Within PBEsol on HSE06 geometries, Cr on Ti's site in tetragonal SrTiO3 in I4/mcm (charge -1, spin 3/2, about C1 symmetry) (remark: some of the distortion may be the host's own; its structure isn't quite that of the measured centre) is found to have a N↑ − N↓ summed over all Cr atoms of 2.49 electrons, a N↑ − N↓ summed over all O atoms of 0.21 electrons, a N↑ − N↓ summed over all Sr atoms of 0.02 electrons and a N↑ − N↓ summed over all Ti atoms of 0.28 electrons. Within PBEsol on HSE06 geometries, Cr_Ge in germanium (measured lattice parameter, q = 0, total spin 1, roughly tetrahedral (Td)) (remark: may be spin-contaminated) is found to have a N↑ − N↓ summed over all Cr atoms of 2.94 electrons and a N↑ − N↓ summed over all Ge atoms of -0.94 electrons.